DFT results

Calculations on ordered Ta0.5Nb0.5N (space group #187) with PET-MAD-S 1.6 (machine-learned potential) yield a ΔEf of -1.37 eV/atom.

With DFT (PBE), we obtain for Ta2NbMoP4 (space group #6) a ΔEf of -0.79 eV/atom.

With MACE-MPA-0 (machine-learned potential), we obtain for PbGeO3 (space group #155) a ΔEf of -1.34 eV/atom.

With DFT (r2SCAN), we obtain for wurtzite CdS (space group P63mc) a ΔEf of -0.80 eV/atom. Experiment gives it a formation enthalpy of -161.9 kJ/mol (greenockite, 298.15 K).

With DFT (PBEsol), we obtain for Ca2TiMnO6 (space group P4/mmm) (remark: not the ground state) a ΔEf of -2.78 eV/atom.

Calculations on BaCu2As2 (space group C2/m) with DFT (PBEsol) (remark: doubtful: it includes the strain energy of another functional's geometry) yield a ΔEf of -0.51 eV/atom.

Calculations on AuIn3 (space group #223) with DFT (PBEsol) yield a ΔEf of 0.01 eV/atom.

Calculations on NbVC2 (space group #166) with DFT (PBEsol) (remark: doubtful: it includes the strain energy of another functional's geometry) yield a ΔEf of -0.54 eV/atom.